Crystal, Symmetry, System, Theory, Remark, Result
(1 1 0)-oriented tetragonal La2Mg surface, No. 123, 7.9 Å film, HSEsol, -, calculated energy band gap 0.0 eV
orthorhombic Cu5Pt2Ge, No. 55, -, r2SCAN+SOC, -, "near-Fermi-level density of states (DOS, window half-width ≈ 0.4 eV) 0.317 states/eV per atom"
monoclinic In2Sc3Y3N8, No. 10, -, GGA-PBEsol, -, harmonic average of the effective mass of holes over crystal directions 0.406 mₑ
monoclinic Ni6PtPdMn4, No. 12, -, GGA-PBEsol, doubtful: it relaxed to a cell whose proportions differ from the given one's by over 8%, enthalpy of formation -0.1 eV/atom
(1 0 0)-oriented orthorhombic SnPb4Se5 surface, No. 71, 4.3 Å film, AM05, -, valence band maximum below the vacuum level 4.6 eV
AlAuClBr3, -, "S-for-Br substitution (site 2 of 3) in a sheet, 1 in 18", TASK, doubtful, valence band maximum below the vacuum level 7.0 eV
tetragonal Cu2Ge, No. 129, "neutral Cu-site vacancy (12-fold site), 24-atom cell, Cu-rich", r²SCAN, -, defect formation enthalpy ΔHf 0.7 eV
triclinic K2RbBr3, No. 1, -, LDA, -, volume per atom 34 Å3/atom
hexagonal Nb4GeC2Sb, No. 187, "Si-for-Ge substitution, 1 in 4", GGA-PBEsol, -, substitutional energy 0.0 eV
rhombohedral Al4Ga2InN7, No. 160, "neutral Al-site vacancy (site 4 of 4), 42-atom cell", mBEEF, "doubtful: the moment doesn't fit the electron count, so bands are partly filled on this k-mesh", M_tot per cell 2.749 μB; maximum atom-resolved spin moment 0.582 μB
monoclinic Ag4Mg7Ca3, No. 12, "In-for-Mg substitution (site 2 of 4), 1 in 21", GGA-PBEsol, -, "near-Fermi-level density of states (DOS, window half-width ≈ 0.4 eV) 0.525 states/eV per atom"
monoclinic ordered ZrTaSe3.5S0.5, No. 6, close pair, HSE06+D3(BJ), doubtful: it includes the strain energy of another functional's geometry, E(pair) − E(isolated defects) -0.001 eV
CuNbO3, P-1, "(010) surface, 18.0 Å film", HSE, -, valence band maximum below the vacuum level 6.0 eV
hexagonal AgEuP, No. 194, "Sb-for-P substitution, 1 in 8", r²SCAN, -, substitutional energy 0.4 eV
monoclinic Al3Ta2Hf4C3, No. 15, "neutral Al-on-Ta antisite, 24-atom cell", GGA-PBEsol, -, "near-Fermi-level density of states (DOS, window half-width ≈ 0.4 eV) 0.347 states/eV per atom"
(1 1 0)-oriented tetragonal Ni5Pt4Mn surface, No. 83, 8.4 Å film, GGA-PBEsol, -, "near-Fermi-level density of states (DOS, window half-width ≈ 0.2 eV) 1.567 states/eV per atom"